crystal & symmetry & system & method & remark & result & observed \\
\hline
Zr$_2$BiNaO$_6$ & C2/m, no. 12 & - & GGA-PBEsol & - & Debye temperature from elastic constants 319.3 K & - \\
AgSb$_2$Br$_{12}$ & P$\bar{1}$, no. 2 & - & rVV10 & - & average volume per atom 30.7 Å3/atom & - \\
CuRbCs$_4$Sb$_2$ & R$\bar{3}$m, no. 166 & uniaxially strained by -1% along [1$\bar{1}$00] & HSE & - & electron band mass 0.20 m0 & - \\
RuO2 & C2/m & - & r²SCAN & - & volumetric mass density 6.634 g cm⁻³; mean NN distance 1.936 Å; lattice parameter a 13.93 Å; unit-cell parameter b 3.093 Å; lattice constant c 4.648 Å; conventional unit cell angle β 93.77 degrees & RuO2 (P42/mnm): density 7 g/cm³ \\
PtNbMn$_4$C$_2$ & Immm, no. 71 & - & GGA-PBEsol & - & DOS within ~0.2 eV of E$_F$ 1.002 states/eV per atom; spin polarization near E$_F$ -5.60 %; maximum atom-resolved spin moment 0.332 μB & - \\
2H-NbS$_2$ & - & under biaxial strain of +2.25% in the (0001) plane & GFN1-xTB (tight binding) & doubtful: it relaxed to a cell whose proportions differ from the given one's by over 8% & average volume per atom 16.2 Å3/atom & - \\
Pd$_2$ZrSi$_3$ & I4/mmm, no. 139 & - & vdW-DF-cx & - & theoretical E$_{gap}$ 0.00 eV & - \\
Sn$_4$PdSc$_5$ & P4/mmm, no. 123 & - & HISS & - & DOS within ~0.2 eV of E$_F$ 0.667 states/eV per atom & - \\
AlAgPtMo & F$\bar{4}$3m, no. 216 & - & LAK & - & average volume per atom 16.5 Å3/atom & - \\
Mo7Ni & Im-3m & - & HSE & - & lowest optical phonon frequency at Γ (imaginary shown as negative) 54.46 cm^-1 & - \\
Al$_2$CaTe$_4$ & I422, no. 97 & - & GGA-PBEsol & - & lowest optical phonon frequency at Γ (imaginary shown as negative) 48.30 cm^-1 & - \\
Ba$_3$OS$_2$ & P$\bar{3}$m1, no. 164 & P$\bar{3}$m1 ordering, 17% unlike pairs & SevenNet-l3i5 (machine-learned potential) & - & relative energy taking the P$\bar{3}$m1 atomic ordering with 33% unlike-species pairs as zero -0.845 meV atom⁻¹ & - \\
Pd$_5$NiC$_2$ & C2, no. 5 & - & HSE & - & enthalpy of formation 0.10 eV per atom & - \\
Ta$_3$NaRb$_2$Se$_9$ & P$\bar{3}$m1, no. 164 & - & r²SCAN & - & average volume per atom 26.4 Å3/atom & - \\
Cd$_2$PbRb$_2$Se$_4$ & C2/m, no. 12 & at 6 gigapascals & GGA-PBEsol & - & median of the energy distribution of optical transitions 4.436 eV & - \\
Cr$_3$Ta$_2$C$_2$N$_3$ & P3m1, no. 156 & under biaxial strain of -1.5% in the (0001) plane & r²SCAN & - & lattice parameter a 2.782 Å; lattice constant c 13.66 Å; volumetric mass density 10.59 g cm⁻³; mean NN distance 2.067 Å; shortest Ta nearest-neighbour distance 2.199 Å; longest Ta bond length in the first coordination shell 2.239 Å & - \\